Q: What does a mean-field microkinetic model on r2SCAN+rVV10//rev-vdW-DF2 (worse than guessing on published processes) give for thermal ALD of Rh on Rh(111) from Rh(Me-amd)(CO)2, then chd (doses: 10 Pa for 2 s then 100 Pa for 10 s, with 5 s purges, Me-amd: N,N'-dimethylacetamidinate, chd: 1,3-cyclohexadiene) (remark: this model missed its lab check; the model has no sink for the precursor's carbon, so any that stays limits growth; the slab's lower magnetic state isn't used; no growth of Rh, with solid C favoured; that may be false, as this functional puts deposition too far uphill; the cycles swing, perhaps falsely, and their mean is taken)?
A: The net number of Rh atoms deposited per unit area per cycle at 300 °C is 0.052 atoms/nm².